First-principles data

r²SCAN gives Hf₃C₂N (P3̄m1, no. 164) an elastic constant (C11) of 527 GPa, an elastic constant (C12) of 122 GPa, an elastic constant (C13) of 123 GPa, an elastic constant (C33) of 514 GPa, an elastic constant (C44) of 202 GPa and an elastic constant (C14) of 3.3 GPa.

r²SCAN+rVV10 gives FrLi3Po2 (C2/m) a formation energy of -1.01 eV per atom.